Calculated properties

PBEsol run on Mg diffusing along the Ir(111)/TiN(111) CSL interface (Ti termination), matched at 16:13 surface cells, rotated by 13.9°, TiN strained by 0.8% and 0.8% (remark: the same calculation in r2SCAN missed its lab check; an idealized interface; metastable, as the host can rebuild around the defect) finished: migration barrier of the pair of substitutional Mg and a vacancy on Ir sites (along [-101]) = 2.73 eV, migration barrier of the pair of substitutional Mg and a vacancy on Ir sites (along [1-21]) = 2.73 eV